DFT results

According to HSE06 hybrid DFT, Ag4SnSiS6 (Cm) (+4.5% shear strain between [100] and [010]) (remark: doubtful: the result may have an error that comes from the set-up or the analysis) has a longest distance from S to its first shell of neighbours of 2.616 Å.
At the HSE06+D3 level, HfS$_{2}$Br$_{2}$ (No. 12) ((001) in-plane biaxial strain of +3%) shows a longest distance from S to its first shell of neighbours of 2.048 Å and a strain normal to the (001) plane of -1.206 %.